Computed values

bare Pd(111), etch step CF4(g) → CF3 (on 1 Pd) + F (on 3 Pd) (CF4 breaking its C-F bond), 1.05 nm² cell by r²SCAN+rVV10 (remark: r2SCAN+rVV10's magnetism here may be an artefact) -> zero-point correction to the activation barrier (from the adsorbed state) -0.11 eV, zero-point correction to the transition-state energy (relative to the separated reactants) -0.10 eV, zero-point correction to the adsorption energy before reaction 0.01 eV, zero-point correction to the reaction energy (from the separated reactants to the product) -0.07 eV
the gas-phase ion-pair formation e⁻ + ReBr3 → ReBr2⁺ + Br⁻ + e⁻ by B2GP-PLYP-D3(BJ)//ωB97X-D3(BJ) (remark: not checked against measurements) -> thermochemical threshold energy at 0 K 8.19 eV
gaseous BiBr, name: bismuth monobromide by ωB97M-V without VV10//ωB97X-D3(BJ) (remark: not checked against measurements) -> mean static electronic polarizability 10.4 Å³
cyclo[CH(O)CHCHCHCH]* → CHCHCHCH(CH)O* on Mo(111) by harmonic transition-state theory on optB88-vdW//rev-vdW-DF2 (remark: the same calculation in rev-vdW-DF2 missed its lab check on barriers) -> log10 of the forward rate constant in s⁻¹ (200 °C) 3.5, log10 of the forward rate constant in s⁻¹ (300 °C) 5.2, log10 of the forward rate constant in s⁻¹ (400 °C) 6.4, log10 of the backward rate constant in s⁻¹ (300 °C) 3.9
a-InGaZnO4 at a low density of 5.53 g/cm³, O atom (bonded to 1 In, 1 Ga and 1 Zn; 3.41 Å from the defect) at interstitial H (charge -1; as a hydroxyl; nearest metals Ga at 2.3 Å, Zn at 2.6 Å, In at 2.8 Å, In at 2.8 Å and Zn at 2.9 Å) by r²SCAN (remark: not checked against measurements; a learned potential made the glass; it may ionize in a larger cell; metals trap two of the electrons, and in HSE06 such forms are almost never as stable as charge +1; includes a lasting rearrangement of the glass; without the cell's charged background, about 0.2 eV higher per unit of positive charge; with the core hole its sign may differ) -> initial-state O 1s binding-energy shift (relative to its element's mean in the defect-free film) 0.11 eV, initial-state O 1s binding-energy shift (relative to the same atom without the defect) 0.36 eV
breaking of the silicon-silicon bond in SiH(SiH3)2-SiH3 (a molecular model of silicon) by the HF2⁻ ion in water, 3 further explicit waters, etchant at 1 mol/L, associative path by B3LYP-D4/C-PCM (remark: this method missed its lab check) -> Gibbs energy rise at 25 °C (between the two points that set ωB97M-V's barrier) 132.7 kJ/mol
clean (100)-oriented TiN surface, reaction [C5H7O2]* + Ru(chd)(CO)3 → [C5H7O2]Ru(chd)(CO)2* + CO (Ru(chd)(CO)3 = tricarbonyl(1,3-cyclohexadiene)ruthenium) at a full inhibitor layer of acetylacetone (enol) (bound by Hacac → C5H7O2* + ½ H2; 3.4 per nm²), less one molecule per cell,, 1.78 nm² cell by rev-vdW-DF2//r²SCAN+rVV10 (remark: not checked against measurements; from a constrained structure, not a true saddle) -> transition-state energy (relative to the separated reactants) 2.27 eV
the reaction W(CH3)6* → W(CH3)5* + CH3* on W(110) by harmonic transition-state theory on rev-vdW-DF2 (remark: this method missed its lab check on barriers) -> log10 of the forward rate constant in s⁻¹ (200 °C) 11.7, log10 of the forward rate constant in s⁻¹ (300 °C) 11.8, log10 of the forward rate constant in s⁻¹ (400 °C) 11.8, log10 of the backward rate constant in s⁻¹ (300 °C, per site at unit coverages) -24.0, log10 of the reaction probability per collision from the gas (300 °C) 0.0
diamond cubic Si [Fd-3m], interstitial C next to interstitial F, in its lowest form at each charge by r²SCAN -> lowest principal value of the elastic dipole (positive if it expands the crystal) (charge 0) 1.0 eV, middle principal value of the elastic dipole (positive if it expands the crystal) (charge 0) 9.2 eV, highest principal value of the elastic dipole (positive if it expands the crystal) (charge 0) 18.8 eV
SiC [P63mc], 4H polytype, in tension along [10-11], other stresses relaxed by r²SCAN -> volume change (at 1% tensile strain) 0.7 %, volume change (at 2.5% tensile strain) 1.8 %, volume change (at 5% tensile strain) 3.6 %, volume change (at 7.5% tensile strain) 5.3 %, volume change (at 10% tensile strain) 7.2 %, volume change (at 12.5% tensile strain) 9.0 %
fcc Cu(100) with one adsorbed Si atom per cell, 102 Å² surface cell by PBEsol + Boltzmann transport (remark: the same calculation in r2SCAN missed its lab check) -> diffuseness 1 - p of electron scattering (share of drift momentum lost, 0 if specular) 0.510, added resistivity times thickness per surface of a thick film 5.85 μΩ cm nm, diffuse-scattering cross-section per defect 51.5 Å², rise in resistivity times thickness over the clean surface's, scaled to one defect per nm² 5.91 μΩ cm nm
chlorinated monoclinic HfO2(-111), with 2.3 terminal Cl and 6.9 bridging Cl per nm², HfCl4 adsorbed, 1.31 nm² cell, gas at 10 Pa by transition-state theory on HSE06-D3(BJ)//r²SCAN+rVV10 (remark: not checked against measurements; includes the strain of a crowded layer) -> log10 of the equilibrium fractional coverage by the intact molecule, ignoring reactions (250 °C) -5.8
aqueous cleavage of the Si-Cl bond of Si(OSiH3)(OH)2-Cl (a cluster model of SiO2 with leftover Cl) by water (helped by HF), 3 further explicit waters, etchant at 1 mol/L, associative path by ωB97M-V/SMD//B3LYP-D4 (remark: this method missed its lab check) -> gas-phase electronic part of the Gibbs energy barrier at 25 °C -20.3 kJ/mol, continuum solvation part of the Gibbs energy barrier at 25 °C -0.4 kJ/mol, zero-point part of the Gibbs energy barrier at 25 °C 8.4 kJ/mol, thermal enthalpy part of the Gibbs energy barrier at 25 °C -1.7 kJ/mol, entropic (-TΔS) part of the Gibbs energy barrier at 25 °C 59.1 kJ/mol
the reaction CH3N* → CH3* + N* on Si-terminated NiSi2(111) by RPBE//rev-vdW-DF2 -> activation barrier from the adsorbed reactant 1.98 eV
ScAuSi [P-6m2], r2SCAN structure by HSE06 + Boltzmann transport with a constant relaxation time (remark: the same calculation in r2SCAN missed its lab check on Hall coefficients for a constant mean free path; a component's sign depends on the scattering that is assumed) -> ordinary weak-field Hall coefficient at 295 K (negative if electron-like) (field along a) 87.3 ×10⁻¹⁰ m³/C, ordinary weak-field Hall coefficient at 295 K (negative if electron-like) (field along c) 223 ×10⁻¹⁰ m³/C, ordinary weak-field Hall coefficient at 295 K (negative if electron-like) (averaged over directions) 133 ×10⁻¹⁰ m³/C
the gas-phase reaction MoCl(OH)4 → MoCl(OH)3 + OH by a collision-limit estimate on CCSD(T)//PBE0-D3(BJ) (remark: not checked against measurements) -> log10 of an upper bound on the high-pressure rate constant in s⁻¹ (200 °C) -16.1, log10 of an upper bound on the high-pressure rate constant in s⁻¹ (300 °C) -10.2, log10 of an upper bound on the high-pressure rate constant in s⁻¹ (400 °C) -6.0